First-principles data

Calculations on AlSb in R-3m, No. 166 (under 8 GPa) with PBEsol yield a density of states N(E) averaged over approximately E_F ± 0.2 eV of 0.486 states/eV per atom and an average Fermi velocity of 14.69 10⁵ m/s.